According to r²SCAN+rVV10 on r²SCAN geometries, cleavage through a sheet of Y on Cu sites in the (111) plane of Cu (space group Fm-3m) (4.52 Y per nm² or 1 per 4 primitive cells of the plane, neutral cell, cut between atomic planes 2.06 Å apart) (remark: the same calculation in r2SCAN missed its lab check) has a relaxed ΔW_sep per Y atom (bulk-to-surface E_seg, negative if embrittling) of -2.29 eV and a relative change in relaxed cleavage energy compared with the pristine crystal of -44.5 %.